Computed values

V_{Te}× in a sheet of BiSiTe3 (30-atom supercell, referenced to the pure elements) was studied in DFT-r2SCAN, where its defect formation energy equals 1.7 eV.
W_{Sn}× (next to 5 S and 1 Se) in S5Se3Sn3W (Cm) (24-atom supercell, referenced to the pure elements) was studied in DFT-PBEsol, where its defect formation energy equals -0.6 eV.
Within DFT-PBEsol, V_{As}× (site 4 of 5) in As5Ga6InP2 (Cm) (42-atom supercell, referenced to the pure elements) (remark: doubtful) is found to have a defect formation energy of 3.2 eV.
Within DFT-r2SCAN, a neutral O vacancy (next to 4 Cr) in MgCr2O4 (Cmcm) (42-atom cell, from the pure elements) (remark: not the ground state) is found to have a defect formation energy of 5.6 eV.
Within DFT-r2SCAN, V_{P}× (site 4 of 4) in Al5As2GaP4 (P3m1) (36-atom supercell, referenced to the pure elements) is found to have a defect formation energy of 4.7 eV.
V_{Pt}× (next to 12 Pt) in IrPt7 (Fm-3m) (32-site supercell, μ_Pt at the Pt-rich limit) was studied in DFT-PBEsol (remark: doubtful), where its defect formation energy equals 0.6 eV.
Within r2SCAN+rVV10, a neutral H interstitial in RbBe2F5 (C2) (32-atom cell, from the pure elements) is found to have a defect formation energy of 2.5 eV.
Within DFT-PBEsol, V_{Ti}× (next to 4 Mo, 4 Pt and 6 Ti) in Mo2PtTi3 (P4/mmm) (24-atom supercell, referenced to the pure elements) is found to have a defect formation energy of 3.5 eV.